{"formula": "wurtzite aluminum nitride", "case": "ruthenium replacing aluminum (RuAl), charge +2, spin 1/2, about Cs symmetry, nucleus: N with 1 Ru at 1.89 Å and 3 Al at 1.95 to 1.97 Å, 1.89 Å from the atom with the most spin, mean of 2 alike", "xc": "HSE06 hybrid DFT", "¹⁴N A-tensor eigenvalue of smallest magnitude [MHz]": -2.82, "¹⁴N HFC principal value Aii (second largest in magnitude) [MHz]": -4.56, "largest-magnitude principal value of the ¹⁴N hyperfine tensor [MHz]": 6.46, "core-polarization contribution to the ¹⁴N isotropic hyperfine coupling constant [MHz]": -1.82}